formula & space group & system & functional & remark & result \\
\hline
tetragonal YInN$_{2}$ & P4/mmm & - & DFT-r2SCAN & doubtful & mean density of states in a window of roughly ±0.4 eV centred on E$_{F}$ 0.025 states/eV per atom \\
trigonal Au$_{5}$CuSn$_{6}$ & P$\bar{3}$m1 & +1.6% biaxial strain in the (0001) plane & rSCAN & - & mean density of states in a window of roughly ±0.4 eV centred on E$_{F}$ 0.327 states/eV per atom \\
monoclinic NbTa$_{3}$O$_{8}$ & C2/m & - & SCAN & doubtful: the average over energy may be far from the value at the Fermi level itself, and can even change the other way & mean density of states in a window of roughly ±0.4 eV centred on E$_{F}$ 0.378 states/eV per atom \\
spinel Ni$_{3}$O$_{4}$ & - & +3% biaxial strain in the (001) plane, other dimensions held & DFT-r2SCAN & - & mean density of states in a window of roughly ±0.4 eV centred on E$_{F}$ 0.680 states/eV per atom; E(ε) − E(0) 23.47 meV per atom; mean in-plane stress σ$_{∥}$ (positive = tensile) 12.53 GPa \\
monoclinic Ag$_{11}$CuSn$_{4}$ & Pm & -3% biaxial strain in the (001) plane & DFT-PBE & doubtful: the k-mesh, or the interpolation on it, may be too coarse & mean density of states in a window of roughly ±0.4 eV centred on E$_{F}$ 0.257 states/eV per atom \\
trigonal Ti$_{3}$Mo$_{3}$C$_{4}$Si$_{2}$ & P3m1 & +1.6% biaxial strain in the (0001) plane & PW91 & - & mean density of states in a window of roughly ±0.4 eV centred on E$_{F}$ 0.496 states/eV per atom \\
tetragonal CoNi$_{3}$Si$_{8}$ & P4/mmm & +1.12% shear strain between [110] and [001] & DFT-PBEsol & - & mean density of states in a window of roughly ±0.4 eV centred on E$_{F}$ 0.182 states/eV per atom; E(ε) − E(0) 0.541 meV per atom; shear stress 1.218 GPa \\
CoCuSb6 & Pmn21 & +3% uniaxial strain along [010] & r²SCAN+rVV10 & - & mean density of states in a window of roughly ±0.4 eV centred on E$_{F}$ 0.477 states/eV per atom \\